Calculated properties

According to r²SCAN on r²SCAN+rVV10 geometries, a surface Ta atom (bonded to 5 N, and to Cl of the adsorbate; 0.5 Å below the adsorbate-free surface's top heavy atom) beside reacted SiMe3Cl (split into C3H9Si (on Ta) and Cl (on Ta)) on TaN(100) (cubic, clean, distorted) (coverage 0.65 per nm²) (remark: the thin slab distorts; the surface is metastable, as it has a lower form; other products may be lower) has a Bader charge of Ta (ground state) of 1.99 e and a Bader charge of Ta (with the core hole, counting its charge) of 1.49 e.